DFT results

| formula | case | theory | remark | result |
|---|---|---|---|---|
| adsorbed AlH2Cl on W(110) | - | optB88-vdW//rev-vdW-DF2 | the same calculation in rev-vdW-DF2 missed its lab check; some starts fell apart, so it may be short-lived | E_ads (negative if bound) -3.26 eV; formation energy relative to Al(s), HCl(g) and H2(g) -3.65 eV |
| CH3NC(CH3)NCH2 adsorbed on Ru(10-15) | - | rev-vdW-DF2 | this method missed its lab check | E_ads (negative if bound) -3.74 eV; formation energy relative to CH4(g), NH3(g) and H2(g) 2.40 eV |
| SiH3(NMe2) adsorbed on aminated monoclinic HfO2(001), with 3.8 bridging NH2 and 3.8 bridging OH per nm² | coverage 0.95 per nm², intact | ωB97M-V//r2SCAN+rVV10 | not checked against measurements; the surface is metastable, as it has a lower form | adsorption energy E_ads (negative = exothermic) -0.63 eV |
| AlMe3 adsorbed on bare β-Si3N4(0001) | coverage 0.67 per nm², intact | RPA+rSE@PBEsol//r2SCAN+rVV10 | not checked against measurements; counts from the monomer, though the vapour can be largely dimers; the surface is metastable, as it has a lower form; at best metastable, as a reacted form is lower in r2SCAN+rVV10 | adsorption energy E_ads (negative = exothermic) -2.63 eV |
| Si2Cl6 on the Si-terminated (110) surface of Mo3Si | - | optB88-vdW//rev-vdW-DF2 | the same calculation in rev-vdW-DF2 missed its lab check | E_ads (negative if bound) -0.74 eV; formation energy relative to HCl(g), SiH4(g) and H2(g) -5.65 eV |
| (2,4-dimethylpentadienyl)(ethylcyclopentadienyl)ruthenium adsorbed on Si(100)-(2×1), with one H on each dimer atom | intact molecule, surface coverage 0.85 nm^-2 | ωB97M-V//r2SCAN+rVV10 | not checked against measurements | adsorption energy E_ads (negative = exothermic) -0.76 eV |
| Si(nPr)(OMe)3 adsorbed on TiN(111), with a full layer of O in the places of the next N | intact molecule, surface coverage 0.68 nm^-2 | r2SCAN+rVV10 | not checked against measurements; an idealized termination; a bond of the surface opens | adsorption energy E_ads (negative = exothermic) -1.62 eV |
| SiH3OC(CH3)(CHC(CH3)(O))/Mo(321) | - | RPBE//rev-vdW-DF2 | the same calculation in rev-vdW-DF2 missed its lab check; a lower, chelated state may have been missed; some starts fell apart, so it may be short-lived | E_ads (negative if bound) -2.53 eV; formation energy referenced to gas-phase CH4, H2O, SiH4 and H2 3.67 eV |
| RuF4 on the Al-terminated (100) surface of RuAl | - | RPBE//rev-vdW-DF2 | the same calculation in rev-vdW-DF2 missed its lab check | E_ads (negative if bound) -7.14 eV; formation energy relative to Ru(s), HF(g) and H2(g) -3.57 eV |
| SiCl3N(CH3)2 adsorbed on Ni/Si-terminated NiSi(111) | - | RPBE//rev-vdW-DF2 | the same calculation in rev-vdW-DF2 missed its lab check | E_ads (negative if bound) 0.61 eV; formation energy relative to CH4(g), NH3(g), SiH4(g), HCl(g) and H2(g) 0.42 eV |
| acetone adsorbed on hydroxylated monoclinic ZrO2(-111), with 4.5 bridging OH per nm² | intact molecule, surface coverage 0.75 nm^-2 | RPBE-D3//r2SCAN+rVV10 | not checked against measurements; a bond of the surface opens | adsorption energy E_ads (negative = exothermic) -0.96 eV |
| CH3CHNC(CH3)NC(CH2)CH3 on δ-Ni2Si(100), Ni-terminated, in the b < a < c axis setting | - | rev-vdW-DF2 | this method missed its lab check | E_ads (negative if bound) -3.11 eV; formation energy relative to CH4(g), NH3(g) and H2(g) 5.67 eV |
| Nb(CH3O)5 on the Si-terminated (10-12) surface of NbSi2 | - | r2SCAN+rVV10//rev-vdW-DF2 | the same calculation in rev-vdW-DF2 missed its lab check | E_ads (negative if bound) -2.87 eV; E_f (vs. Nb(s), CH4(g), H2O(g), H2(g)) 0.08 eV |
| CH3 adsorbed on Si-terminated TiSi(210) (axes b < c < a) | - | r2SCAN+rVV10//rev-vdW-DF2 | the same calculation in rev-vdW-DF2 missed its lab check | E_ads (negative if bound) -1.92 eV; formation energy w.r.t. CH4(g) + H2(g) 0.42 eV |
| CF2 on unpassivated InP(110) | intact molecule, surface coverage 0.68 nm^-2 | rev-vdW-DF2//r2SCAN+rVV10 | the same calculation in r2SCAN+rVV10 missed its lab check; a bond of the surface opens | adsorption energy E_ads (negative = exothermic) -1.21 eV |
| H2S on (2×1) Si0.5Ge0.5(100) with the dimer dangling bonds saturated by chlorine, one Cl per dimer atom | intact molecule, surface coverage 0.82 nm^-2 | RPA+rSE@PBEsol//r2SCAN+rVV10 | not checked against measurements; one random arrangement of the alloy | adsorption energy E_ads (negative = exothermic) -0.18 eV |
| dimethylaluminum chloride on clean MgO(100) | intact molecule, surface coverage 0.71 nm^-2 | RPBE-D3//r2SCAN+rVV10 | not checked against measurements; counts from the monomer, though the vapour can be largely dimers | adsorption energy E_ads (negative = exothermic) -2.20 eV |
| adsorbed SiH2(CH3)2 on Ni(111) | - | r2SCAN+rVV10//rev-vdW-DF2 | the same calculation in rev-vdW-DF2 missed its lab check; some starts fell apart, so it may be short-lived | E_ads (negative if bound) -0.38 eV; formation energy relative to CH4(g), SiH4(g) and H2(g) 0.12 eV |
| TaBr5 on the Si-terminated (10-12) surface of TaSi2 | - | rev-vdW-DF2 | this method missed its lab check; some starts fell apart, so it may be short-lived | E_ads (negative if bound) -2.17 eV; formation energy relative to Ta(s), HBr(g) and H2(g) -6.09 eV |
| SiH2Cl2 adsorbed on the Br-precovered Si-terminated C54-TiSi2(111) surface (8.8 Br/nm²) | lateral cell area: 1.36 nm² | rev-vdW-DF2 | this method missed its lab check on clean surfaces; the surface itself rearranges; the layer rearranges into a lower form than its reference; the search may have missed a lower arrangement of the layer; may include a further rebuilding of the surface; the layer is metastable | E_ads (negative if bound) -0.30 eV |
| C-precovered Rh(111) (4.0 C per nm²) with adsorbed CO | lateral cell area: 1.01 nm² | optB88-vdW//rev-vdW-DF2 | the same calculation in rev-vdW-DF2 missed its lab check on clean surfaces | E_ads (negative if bound) -1.82 eV; change in adsorbate binding energy from the clean surface (positive = weakened, negative = strengthened) 0.18 eV |
| In(acac)3 adsorbed on bare bixbyite In2O3(111) | intact molecule, surface coverage 0.56 nm^-2 | ωB97M-V//r2SCAN+rVV10 | not checked against measurements; partly dissociated, with a bond stretched by over 18% | adsorption energy E_ads (negative = exothermic) -3.51 eV |
| SiF3CH3 adsorption on Ru/Si-terminated CsCl-type RuSi(110) | - | rev-vdW-DF2 | this method missed its lab check | E_ads (negative if bound) -0.28 eV; formation energy referenced to gas-phase CH4, SiH4, HF and H2 -4.14 eV |
| adsorbed Ni(PF3)4 on NiAl(110) (mixed Al/Ni termination, 21.9 Ni/nm² preadsorbed) | lateral cell area: 1.64 nm² | RPBE//rev-vdW-DF2 | the same calculation in rev-vdW-DF2 missed its lab check on clean surfaces; may include the slab's own magnetism; the program warned about an electronic state | E_ads (negative if bound) 0.33 eV; change in adsorbate binding energy from the clean surface (positive = weakened, negative = strengthened) 0.15 eV |
| atomic N adsorbed on a free sheet of graphene | coverage of 0.77 × 10¹⁴ cm⁻² | rev-vdW-DF2//r2SCAN+rVV10 | not checked against measurements | adsorption energy E_ads (negative = exothermic) -0.75 eV; adsorption energy using one-half the total energy of free N2 as the zero 4.40 eV |
| TiBr3 adsorbed at the Al-terminated γ-TiAl(110) surface | - | r2SCAN+rVV10//rev-vdW-DF2 | the same calculation in rev-vdW-DF2 missed its lab check; the energy of spin polarization is rev-vdW-DF2's; the slab's lower magnetic state isn't used | E_ads (negative if bound) -2.78 eV; formation energy relative to Ti(s), HBr(g) and H2(g) -5.92 eV |
| HI adsorbed on the clean α-Al2O3(0001) surface | intact molecule, surface coverage 0.73 nm^-2 | ωB97M-V//r2SCAN+rVV10 | not checked against measurements; at best metastable, as a reacted form is lower in r2SCAN+rVV10 | adsorption energy E_ads (negative = exothermic) -0.54 eV |
| RuO4/α-cristobalite SiO2(101), single-silanol density 4.9 nm⁻² | intact molecule, surface coverage 0.61 nm^-2 | HSE06-D3//r2SCAN+rVV10 | the same calculation in r2SCAN+rVV10 missed its lab check | adsorption energy E_ads (negative = exothermic) -0.47 eV |
| SiMeCl3 adsorbed on Ir(111), with a quarter layer of O in fcc hollows (2×2) | intact molecule, surface coverage 0.98 nm^-2 | r2SCAN+rVV10 | not checked against measurements; at best metastable, as a reacted form is lower in r2SCAN+rVV10 | adsorption energy E_ads (negative = exothermic) -0.77 eV |
| adsorbed SiH4 on β-Ga2O3(010) after fluorination to 2.9 terminal plus 8.7 bridging F per nm² | intact molecule, surface coverage 0.73 nm^-2 | ωB97M-V//r2SCAN+rVV10 | not checked against measurements; the surface is metastable, as it has a lower form | adsorption energy E_ads (negative = exothermic) -0.59 eV |
| SiMeCl3 adsorbed on bare anatase TiO2(101) | intact molecule, surface coverage 0.86 nm^-2 | rev-vdW-DF2//r2SCAN+rVV10 | not checked against measurements; at best metastable, as a reacted form is lower in r2SCAN+rVV10 | adsorption energy E_ads (negative = exothermic) -0.65 eV |
| SiMe3(OMe) adsorbed on a free monolayer of MoS2 | intact molecule, surface coverage 0.72 nm^-2 | RPBE-D3//r2SCAN+rVV10 | not checked against measurements | adsorption energy E_ads (negative = exothermic) -0.50 eV |